First-principles data

| Formula | Case | Functional | Remark | Gallium-71 quadrupolar coupling C_Q [MHz] |
|---|---|---|---|---|
| a-InGaZnO4 at a low density of 5.53 g/cm³ | Ga atom (bonded to 4 O at 1.77 to 1.93 Å), no defects, quench #4 | r2SCAN with semicore states | such values missed their lab check; a learned potential made the glass | -28.1 |